First-principles data

At the r2SCAN level, Pb2NiUS5 [Cmc21] shows a site moments (Ni) of 1.17 μB and a site moments (U) of -1.60 μB.
At the r2SCAN+U+rVV10 level, K3Mn2I8 [R-3m] shows a site moments (Mn) of 4.38 μB.